PET-OMat-S (machine-learned potential) run on Ti₂GaN MAX phase (10-10), thickness t = 12.9 Å finished: surface energy γ = 2.3 J m-2